First-principles data

When an intermediate of the gas-phase ligand exchange TiCl4 + BH3 → TiHCl3 + BH2Cl (singlet, with both the old and the new bonds) is calculated with PW6B95-D3(BJ)//ωB97X-D3(BJ) (remark: not checked against measurements), the enthalpy at 298 K relative to the separated reactants is -69.5 kJ/mol. We ran PBE0-D3(BJ)//ωB97X-D3(BJ) on the reactant complex of the gas-phase protolysis CuCl + (CH3)2NNH2 → Cu(CH3N(CH3)NH) + HCl (singlet state) (remark: not checked against measurements) and found that its enthalpy at 298 K relative to the separated reactants is -165.8 kJ/mol. We ran r²SCAN-D4//ωB97X-D3(BJ) on a gas-phase Ti(CH₃)Cl₃ + SiH₂ → Ti(SiH₂Cl)(CH₃)Cl₂ insertion intermediate (spin multiplicity 1, containing both the breaking and the forming bonds) (remark: not checked against measurements) and found that its enthalpy at 298 K relative to the separated reactants is -143.4 kJ/mol. We ran PW6B95-D3(BJ)//ωB97X-D3(BJ) on the reactant-side complex in the gas-phase protolytic ligand exchange MoCl₅ + HN(CH₃)₂ → Mo(N(CH₃)₂)Cl₄ + HCl (spin multiplicity 2) (remark: not checked against measurements) and found that its enthalpy at 298 K relative to the separated reactants is -115.5 kJ/mol. We ran PBE0-D3(BJ)//ωB97X-D3(BJ) on an intermediate of the gas-phase ligand exchange WH2Cp2 + AlCl3 → WH2CpCl + AlCpCl2 (spin multiplicity 1, containing both the breaking and the forming bonds) (remark: not checked against measurements) and found that its enthalpy at 298 K relative to the separated reactants is 9.3 kJ/mol. We ran ωB97M-V//ωB97X-D3(BJ) on the reactant-complex minimum on the gas-phase potential energy surface for the addition WO₂Cl₂ + NH₃ → W(NH₂O)(OH)Cl₂ (singlet state) (remark: not checked against measurements; strong spin-orbit coupling is left out) and found that its enthalpy at 298 K relative to the separated reactants is -81.8 kJ/mol. We ran ωB97M-V//ωB97X-D3(BJ) on an intermediate along the IrCl(CO)₃ + Si₂H₆ → Ir(SiH₃)(CO)₃ + SiH₃Cl silylation pathway in the gas phase (singlet, whose only reacting bonds are the old Ir-Cl and the new Ir-Si, off the path) (remark: not checked against measurements) and found that its enthalpy at 298 K relative to the separated reactants is -110.2 kJ/mol. We ran PW6B95-D3(BJ)//ωB97X-D3(BJ) on the complex formed between Si(OCH₃)₃(CH₂CH₂CH₃) and SiH(OSiH₃)₃ in the gas phase before they react to yield SiH(OCH₃)₂(CH₂CH₂CH₃) and Si(OCH₃)(OSiH₃)₃ (singlet; second reactant: a molecular model of a hydride; surface modeled: silica) (remark: not checked against measurements) and found that its enthalpy at 298 K relative to the separated reactants is -37.4 kJ/mol. We ran ωB97M-V//ωB97X-D3(BJ) on the post-reaction complex of the silylation WBr₅ + SiH₄ → W(SiH₃)Br₄ + HBr in the gas phase (spin multiplicity 2) (remark: not checked against measurements; strong spin-orbit coupling is left out) and found that its enthalpy at 298 K relative to the separated reactants is 39.6 kJ/mol. We ran ωB97M-V//ωB97X-D3(BJ) on the product complex of the gas-phase protolysis Pt(MeCp)(CH3)3 + HI → Pt(CH3)3I + MeCpH (singlet; MeCpH: 1-methylcyclopentadiene) (remark: not checked against measurements) and found that its enthalpy at 298 K relative to the separated reactants is -53.4 kJ/mol. We ran PW6B95-D3(BJ)//ωB97X-D3(BJ) on the reactant complex of the gas-phase silylation MoBr4 + Si2H6 → Mo(SiH3)Br3 + SiH3Br (triplet) (remark: not checked against measurements) and found that its enthalpy at 298 K relative to the separated reactants is -16.7 kJ/mol. We ran ωB97M-V//ωB97X-D3(BJ) on the post-reactive complex in the gas-phase abstraction reaction of MoBr₄ with SiH₃ to give MoBr₃ and SiH₃Br (spin multiplicity 4) (remark: not checked against measurements) and found that its enthalpy at 298 K relative to the separated reactants is -152.5 kJ/mol. We ran PBE0-D3(BJ)//ωB97X-D3(BJ) on the product complex of the gas-phase protolysis Rh(cod)Cp + N2H4 → Rh(NH2NH)(cod) + CpH (singlet; cod: 1,5-cyclooctadiene) (remark: not checked against measurements) and found that its enthalpy at 298 K relative to the separated reactants is 82.7 kJ/mol. When the reactant complex of the gas-phase ligand exchange ScCp3 + AlH3 → ScHCp2 + AlH2Cp (singlet state) is calculated with ωB97M-V//ωB97X-D3(BJ) (remark: not checked against measurements), the enthalpy at 298 K relative to the separated reactants is -61.4 kJ/mol. When an intermediate of the gas-phase ligand exchange MoO2Br2 + BCl3 → MoO2BrCl + BBrCl2 (singlet, with both the old and the new bonds) is calculated with PW6B95-D3(BJ)//ωB97X-D3(BJ) (remark: not checked against measurements), the enthalpy at 298 K relative to the separated reactants is 42.5 kJ/mol. We ran r²SCAN-D4//ωB97X-D3(BJ) on the reactant complex of the gas-phase reaction Hf(CH3CH(CH3)O)4 + SiH3OH → Hf(CH3CH(CH3)O)3(OSiH3) + CH3CH(CH3)OH (singlet; second reactant: a molecular model of a lone silanol, in its smallest model; surface modeled: silica) (remark: not checked against measurements) and found that its enthalpy at 298 K relative to the separated reactants is -63.9 kJ/mol. We ran ωB97M-V//ωB97X-D3(BJ) on the reactant complex (RC) for the ligand-exchange reaction SiH₃N(CH₃)₂ + AlI₃ → SiH₂IN(CH₃)₂ + AlHI₂ in the gas phase (singlet state) (remark: not checked against measurements) and found that its enthalpy at 298 K relative to the separated reactants is -147.0 kJ/mol. When the reactant complex of the gas-phase protolysis TaCl5 + HCOOH → Ta(HCOO)Cl4 + HCl (singlet) is calculated with r²SCAN-D4//ωB97X-D3(BJ) (remark: not checked against measurements), the enthalpy at 298 K relative to the separated reactants is -86.0 kJ/mol. When the product complex of the gas-phase silylation InCl3 + Si2H6 → In(SiH3)Cl2 + SiH3Cl (singlet) is calculated with r²SCAN-D4//ωB97X-D3(BJ) (remark: not checked against measurements), the enthalpy at 298 K relative to the separated reactants is -66.5 kJ/mol. When the precursor complex for the gas-phase IrH(CO)₄ + SiH₂ → Ir(SiH₃)(CO)₄ insertion (singlet state) is calculated with r²SCAN-D4//ωB97X-D3(BJ) (remark: not checked against measurements), the enthalpy at 298 K relative to the separated reactants is -67.9 kJ/mol. When an intermediate of the gas-phase protolysis RhCl(PF3)2 + N2H4 → Rh(NH2NH)(PF3)2 + HCl (singlet, whose only reacting bonds are the old H-N and the new Rh-N) is calculated with PBE0-D3(BJ)//ωB97X-D3(BJ) (remark: not checked against measurements), the enthalpy at 298 K relative to the separated reactants is -64.0 kJ/mol. When an intermediate of the gas-phase ligand exchange TaCl5 + Al(N(CH3)2)3 → Ta(N(CH3)2)Cl4 + Al(N(CH3)2)2Cl (spin multiplicity 1, containing both the breaking and the forming bonds) is calculated with PBE0-D3(BJ)//ωB97X-D3(BJ) (remark: not checked against measurements), the enthalpy at 298 K relative to the separated reactants is -146.7 kJ/mol. We ran PW6B95-D3(BJ)//ωB97X-D3(BJ) on the pre-reactive complex of the abstraction WF₆ + H → WF₅ + HF in the gas phase (spin multiplicity 2) (remark: not checked against measurements; strong spin-orbit coupling is left out) and found that its enthalpy at 298 K relative to the separated reactants is 0.0 kJ/mol. We ran PW6B95-D3(BJ)//ωB97X-D3(BJ) on the reactant complex of the gas-phase reaction CoCp(CO) + C6H5OH → CoH(OC6H5)Cp(CO) (triplet; second reactant: a molecular model of a phenolic hydroxyl; surface modeled: an oxidised carbon mask, or a resist) (remark: not checked against measurements) and found that its enthalpy at 298 K relative to the separated reactants is -24.7 kJ/mol. When the reactant complex (RC) for the ligand-exchange reaction AlCl₃ + Al(CH₃)₃ → Al(CH₃)Cl₂ + Al(CH₃)₂Cl in the gas phase (singlet state) is calculated with ωB97M-V//ωB97X-D3(BJ) (remark: not checked against measurements), the enthalpy at 298 K relative to the separated reactants is -52.2 kJ/mol. We ran r²SCAN-D4//ωB97X-D3(BJ) on the reactant complex (RC) for the ligand-exchange reaction MoO₂I₂ + AlH₃ → MoH(O)₂I + AlH₂I in the gas phase (singlet state) (remark: not checked against measurements) and found that its enthalpy at 298 K relative to the separated reactants is -90.9 kJ/mol. We ran ωB97M-V//ωB97X-D3(BJ) on the reactant complex (RC) of the protolysis Ga(C₂H₅)₃(g) + HCOOH(g) → Ga(C₂H₅)₂(HCOO)(g) + C₂H₆(g) (singlet state) (remark: not checked against measurements) and found that its enthalpy at 298 K relative to the separated reactants is -52.2 kJ/mol. When the post-reaction complex in the gas-phase reaction of Al(CH₃)₃ with Si(NH₂)₄ to give Al(CH₃)₂(NH₂) and Si(CH₃)(NH₂)₃ (singlet; second reactant: a molecular model of an amino group; surface modeled: silicon nitride) is calculated with r²SCAN-D4//ωB97X-D3(BJ) (remark: not checked against measurements), the enthalpy at 298 K relative to the separated reactants is -129.1 kJ/mol. We ran PBE0-D3(BJ)//ωB97X-D3(BJ) on the reactant complex of the gas-phase reaction Ru(chd)(CO)2 + Si(NH2)(OSiH3)3 → RuH(NHSi(OSiH3)3)(chd)(CO)2 (singlet; second reactant: a molecular model of an amino group on oxide; surface modeled: silicon oxynitride; chd: 1,3-cyclohexadiene) (remark: not checked against measurements) and found that its enthalpy at 298 K relative to the separated reactants is -130.1 kJ/mol. When the product complex of the gas-phase ligand exchange SiF4 + Zn(C2H5)2 → SiF3CH2CH3 + Zn(C2H5)F (singlet) is calculated with ωB97M-V//ωB97X-D3(BJ) (remark: not checked against measurements), the enthalpy at 298 K relative to the separated reactants is -21.0 kJ/mol. We ran PBE0-D3(BJ)//ωB97X-D3(BJ) on the reactant complex of the gas-phase ligand exchange Ir(CH2CHCH2)(CO)3 + AlCl3 → IrCl(CO)3 + Al(CH2CHCH2)Cl2 (singlet) (remark: not checked against measurements) and found that its enthalpy at 298 K relative to the separated reactants is -100.8 kJ/mol. When the complex of Al(C₂H₅)(CH₃)₂ with Zn(C₂H₅)Cl formed when Al(CH₃)₂Cl and Zn(C₂H₅)₂ exchange ligands in the gas phase (singlet state) is calculated with PW6B95-D3(BJ)//ωB97X-D3(BJ) (remark: not checked against measurements), the enthalpy at 298 K relative to the separated reactants is -72.6 kJ/mol.